DFT (PBEsol) run on K2ScInO4 (P2/m) finished: cell volume per atom = 13.9 A^3/atom
PET-OMAD-S (machine-learned potential) run on AlB₂N₃ (P3m1) finished: cell volume per atom = 7.4 A^3/atom
SevenNet-l3i5 (machine-learned potential) run on Pt2NiAl3 (R3m) finished: cell volume per atom = 17.0 A^3/atom
SevenNet-l3i5 (machine-learned potential) run on half-Heusler YPdSb, (001) biaxial strain, ε = -1.2% finished: cell volume per atom = 23.9 A^3/atom